DFT results

r2SCAN run on Ru_Ni substitution at the Σ3 (112)[1-10] STGB in CsCl-type NiAl, solute coverage of 1.24 nm⁻² finished: minimum Ru–Al separation = 2.50 Å, minimum Ru–Ni separation = 2.89 Å, extra boundary-normal displacement of the grains compared with the clean boundary (positive = expansion) = 0.03 Å
r²SCAN+rVV10 run on p(2×1)-O/Mo(110) (0.5 ML, threefold hollow), surface Mo atom (bonded to 2 O and 10 Mo, and to O and C of the adsorbate; 1.0 Å below the adsorbate-free surface's top heavy atom) beside intact adsorbed Mo(CO)6, 0.89 nm⁻² coverage (remark: at best metastable, as a reacted form is lower) finished: smallest bonded Mo–O distance = 2.05 Å, length of the longest molybdenum–oxygen bond = 2.08 Å, shortest Mo–Mo bond length = 2.62 Å, upper end of the Mo–Mo bond-length range = 3.23 Å, bond length between surface Mo and adsorbate O = 2.21 Å, bond length between surface Mo and adsorbate C = 2.44 Å
rev-vdW-DF2 with HSE06 band edges run on ordered In0.75Al0.25As (space group P-43m), Mo_In defect, ordered alloy, chemical potentials referenced to the elemental phases (remark: not checked against measurements) finished: formation energy ΔE_f with the Fermi level at the center of the bandgap = 2.16 eV, thermodynamically stable charge state at E_F = E_VBM + E_g/2 = 1 e
rev-vdW-DF2 run on Al(Me-amd)(CH3) on CoAl(110) terminated by both Al and Co, Me-amd: N,N'-dimethylacetamidinate finished: q_ads (Bader) = 0.56 e, work function change upon adsorption at one adsorbate per 0.91 nm² = -1.21 eV, top harmonic vibrational frequency of the adsorbed species = 3042 cm⁻¹
r²SCAN+rVV10 run on pristine (100) surface of TiN, reaction MoO2Cl2 → MoO2Cl* + Cl* at a full inhibitor layer of thiophene (bound by thiophene → C4H3S* + ½ H2; 3.9 per nm²), cell footprint 1.78 nm² (remark: an unconfirmed saddle; other bonds change too) finished: Bader charge of the reacting Mo atom at the transition state = 2.19 e, Bader charge of the reacting Cl atom at the transition state = -0.62 e
PBEsol ΔSCF on r²SCAN+rVV10 geometries run on hydroxylated α-cristobalite SiO2(101) (single silanols, 4.9 OH/nm²), C atom (in C12H34N4Zr; bonded to 3 H and C; C-C 1.53 Å; one of 3 alike) of reacted Zr(NEtMe)4 (turned into C12H34N4Zr (with H2 from the slab, on O)), 0.61 nm⁻² coverage (remark: not checked against measurements; other products may be lower) finished: core-level C 1s binding-energy shift (relative to C bonded to 3 H and C in gaseous Zr(NEtMe)4) = 0.98 eV
r²SCAN+rVV10 run on HCl/wz-ZnO(10-10) adsorption system (6.0 molecules nm⁻², initially bare surface), simulation cell with a 1.34 nm² cross-section parallel to the surface finished: ΔE_vac vs. the unmodified surface (referenced to the potential deep in the slab) = 1.41 eV
HSE06 ΔSCF on HSE06+D3(BJ) geometries run on amorphous HfO2 on monolayer WS2, Hf atom (bonded to 8 O at 2.06 to 2.30 Å; 5.7 Å into the amorphous HfO2 from the interface) in a stack (remark: atoms' shifts narrowly missed their lab check; one small model of the interface; the frozen core made Hf's shifts 21% too large in test molecules) finished: ΔBE(Hf 4f) vs. the amorphous HfO2 interior mean = 0.03 eV